First-principles data

Calculations on interstitial fluorine at an intrinsic stacking fault on the (111) plane of aluminium (Fm-3m) with PBEsol on rescaled r²SCAN geometries (VASP) (remark: not checked against measurements) yield a minimum segregation energy over the fault sites (E_seg < 0 when bound) of -0.013 eV.

With DFT (LDA), we obtain for perovskite CaHfO3 ((110) film at +2% biaxial strain, space group Pnma) (remark: not checked against measurements) a calculated band-gap energy of 4.48 eV.

Calculations on the reaction SiH3Cl(g) → SiH2Cl* + H* (dissociative adsorption) at the two atoms of one dimer (bare Si and bare Si) on otherwise H-covered Si(001)-2×1 (2.36 nm² cell) with transition-state theory on HSE06-D3(BJ)//r²SCAN+rVV10 with a CCSD(T) cluster correction (remark: r2SCAN+rVV10 missed its lab check on barriers) yield a lg(r/s⁻¹) per free surface site, gas → TS, 1 Torr, 400 °C of 2.6, a lg(r/s⁻¹) per free surface site, gas → TS, 1 Torr, 600 °C of 2.4, a lg(r/s⁻¹) per free surface site, gas → TS, 1 Torr, 800 °C of 2.3, a lg(r/s⁻¹) per free surface site, gas → TS, 1 Torr, 1000 °C of 2.3, a log k (base 10, s⁻¹) referenced to the adsorbed state, T = 400 °C of 11.1 and a log k (base 10, s⁻¹) referenced to the adsorbed state, T = 600 °C of 11.4.

With PBEsol + defect scattering theory, we obtain for off-center N on the Si site in dihafnium silicide (I4/mcm) (remark: not checked against measurements) a direction-averaged residual resistivity per atomic percent in the dilute limit of 12.1 μΩ cm per at.%.

Calculations on Mn substituting for Cu at the (211) twin boundary in θ-CuAl2 (1.36 solute atoms per nm²) with LDA + Landauer transport (remark: the same calculation in r2SCAN missed its lab check on pure metals' clean boundaries; may include another fault beside the boundary; what a magnetic solute adds depends strongly on the functional; the functionals differ on the solute's moment; may not be converged) yield an increase in resistance-area product over the clean boundary of 0.134 fΩ m², a resistance-area product of 0.984 fΩ m², a mean electron reflection probability of 49.6 % and a Landauer conductance divided by cross-sectional area of 0.5042 ×10¹⁵ S/m².

With DFT-HSE06, we obtain for H_Se point defect in suspended monolayer 1T-HfSe2 (remark: depends on the cell's size; not checked against measurements) an E_form (neutral, H2(g) and Se(s) reservoirs) of 2.59 eV.

Calculations on the isolated neutral Kr–Hf diatomic system (lowest-energy electronic solution found, interaction potential in units of the bare nucleus–nucleus Coulomb energy) with scalar-relativistic r²SCAN (remark: not checked against measurements; lacks spin-orbit coupling, which matters here) yield a screening function at an interatomic distance of 3 Å of 1.6e-05, a screening function at an interatomic distance of 3.25 Å of 9.53e-06 and a screening function at an interatomic distance of 3.5 Å of 6.4e-06.

Calculations on an In atom (bonded to 6 O; 2.63 Å from the defect) at interstitial H (charge +1; as a hydroxyl; nearest metals In at 2.3 Å, Ga at 2.6 Å, In at 2.6 Å, In at 2.7 Å and Ga at 2.9 Å) in amorphous In-Ga-Zn oxide (In:Ga:Zn = 2:2:1) with HSE06 on r²SCAN geometries (remark: such values missed their lab check, which had only other elements; a learned potential made the glass) yield a QCC C_Q for In-115 of -205 MHz.

Calculations on a capacitor at V = 0 (film: wurtzite Al0.75Y0.25N (0001), both electrodes: NbN (111) with N termination) (8 cation planes in the film, cation-ordered with zigzag chains of the minority species, lattice mismatch taken up by straining the rock-salt NbN, sharp-interface monodomain model) with RPBE on r²SCAN+rVV10 geometries (remark: the same calculation in r2SCAN+rVV10 missed its lab check; the electrode is strained by up to 7.4%; an electrode reconstructed; includes any change in the interface's bonding) yield a ferroelectric modulation of the electron barrier height (polarisation away from minus towards the electrode) of 0.30 eV.

Calculations on Y(EtCp)3 adsorbed on α-cristobalite SiO2(101) with 4.9 single silanols per nm² (coverage 0.61 per nm², intact) with rev-vdW-DF2//r²SCAN+rVV10 (remark: the same calculation in r2SCAN+rVV10 missed its lab check) yield a binding energy to the surface (negative if bound) of -1.15 eV.

With r²SCAN+rVV10//PBE0-D3(BJ), we obtain for the gas-phase reaction Co(iPr-amd)2 → Co(iPr-amd) + iPr-amd (iPr-amd: N,N'-diisopropylacetamidinate) (remark: not checked against measurements) a molar enthalpy of reaction at 298 K of 399.8 kJ/mol.

With PBE0-D3(BJ)//ωB97X-D3(BJ), we obtain for the PdH + H⁻ channel of DEA to gaseous PdH2 (remark: not checked against measurements; a species has a lower, rearranged form) a thermochemical threshold at 0 K of 0.54 eV.

With DFT-r2SCAN, we obtain for O trapped at a vacancy of Al in Ni3Al (Pm-3m) (O next to 4 Ni and 1 Al, including the vacancy's formation, O taken from H2O with release of H2, removed Al referred to the pure element) (remark: not checked against measurements; run without spin, though r2SCAN would give the crystal moments) a solution energy E_sol excluding zero-point energy of 4.81 eV and a ZPE-corrected solution energy of 4.59 eV.

Calculations on an O atom (bonded to 2 In, 1 Ga and 1 Zn; 2.93 Å from the defect) at an O vacancy holding two H (charge 0; as two H on metals; the missing O was bonded to 2 In and 2 Zn; nearest metals In at 2.0 Å, Zn at 2.2 Å, In at 2.3 Å, Zn at 2.5 Å and Zn at 3.5 Å) in amorphous InGaZnO4 with a low mass density of 5.53 g cm⁻³ with DFT-r2SCAN (remark: such values missed their lab check; a learned potential made the glass) yield a ¹⁷O C_Q of -4.06 MHz and a quadrupolar asymmetry parameter η_Q of 0.55.

Calculations on the reaction SiCl* + H* → HCl* + Si* on Ru/Si-terminated CsCl-type RuSi(110) with rev-vdW-DF2 (remark: this method missed its lab check) yield an activation energy E_a (reference: reactants adsorbed separately) of 1.55 eV.

Calculations on SiCl3N(CH3)2* → N(CH3)2* + SiCl3* over the Si-terminated (011) facet of PtSi (b < a < c) with rev-vdW-DF2 (remark: this method missed its lab check) yield an intrinsic activation energy of the surface step, from the adsorbed reactant of 0.59 eV and an apparent activation energy relative to the gas-phase reactant of -0.31 eV.

With r²SCAN+rVV10, we obtain for single F adatom on a freestanding 1T-ZrSe2 monolayer a most stable charge state for E_F at midgap of -1 e.

Calculations on Zr-alloyed CaTiO3 perovskite with 3 Zr on the Ti sublattice per 8 formula units (one stress-free quasi-random supercell, space group: P1, pseudocubic axes: a ≤ b ≤ c, single domain, temperature: 0 K, strain: fixed) with DFT (LDA) (remark: the same calculation in r2SCAN+rVV10 missed its lab check; the cell is polar, so this may be a frozen ferroelectric's response; r2SCAN+rVV10 overestimates undoped CaTiO3's permittivity) yield a smallest principal component of the static permittivity tensor of 47.2, a middle eigenvalue of ε_static of 79.8 and a maximum static dielectric eigenvalue ε_max of 102.

With DFT-r2SCAN, we obtain for fcc Rh Σ5 (310)[001] symmetric tilt grain boundary with B segregant (interstitial site, solute coverage 4.38 atoms/nm²) a minimum B–Rh separation of 2.10 Å, a boron solute charge by Bader partitioning of 0.19 e and an extra boundary-normal displacement of the grains compared with the clean boundary (positive = expansion) of 0.16 Å.

With BEEF-vdW on rescaled rev-vdW-DF2 geometries, we obtain for the Sc-terminated ScSi(010) surface with one Sc atom at 2.6 Å depth replaced by As (axes c < a < b) (remark: the same calculation in rev-vdW-DF2 missed its lab check on pure metals) a reaction energy of As-for-Sc substitution by AsH3 gas, with 3/2 H2(g) and solid Sc as by-products of 2.07 eV and an impurity segregation energy, E(this site) − E(same site type 4.8 Å deep) of -0.19 eV.

Calculations on the reaction Ru(hfac)* + O* → Ru(CF3C(O)CC(CF3)O)* + OH* on Ru(0001) (hfac: hexafluoroacetylacetonate) with rev-vdW-DF2 (remark: this method puts whole depositions too far uphill) yield a reaction energy E_rxn, non-interacting separate adsorbates of 0.50 eV.

With ωB97M(2)//PBE0-D3(BJ), we obtain for the gas-phase reaction SnCl(NMe2)3 → SnCl(NMe2)2 + NMe2 (remark: not checked against measurements) a bond dissociation enthalpy at 298 K of 243.9 kJ/mol.

With DFT (LDA), we obtain for polar orthorhombic (Pca21) HfO2 with Ce on 25% of the cation sites (stress-free, one quasi-random Hf24Ce8O64 cell) (remark: not checked against measurements) a mean optical dielectric constant of 5.85.

Calculations on interstitial N (N_i) in cubic boron monoarsenide (F-43m) (net charge +1 per defect, number density 1 x 10^20/cm^3, scattering by free charge carriers excluded) with HSE06 (partly with r²SCAN force constants) + T-matrix and Boltzmann transport (remark: the same calculation in r2SCAN missed its lab check on dopants that give free carriers; from a small supercell, whose images affect the defect strongly; rough, as an atom is too loosely held to be harmonic) yield a relative decrease in lattice thermal conductivity κ_L at 300 K of 91 % and a Δ(1/κ) at 300 K of 6.2 m K/kW.